PBEsol run on tetragonal Nb2Rh2InSb [No. 122] finished: average volume per atom = 19.1 A^3/atom
LDA run on Zr2TiVS8 [P-3m1], at 1 GPa finished: average volume per atom = 18.2 A^3/atom
r²SCAN run on sigma-Ta2Al [P42/mnm], -2.4% biaxial strain in the (001) plane finished: average volume per atom = 16.5 A^3/atom
PBEsol run on trigonal MgPb3Sn2Te6 [No. 156] finished: average volume per atom = 31.4 A^3/atom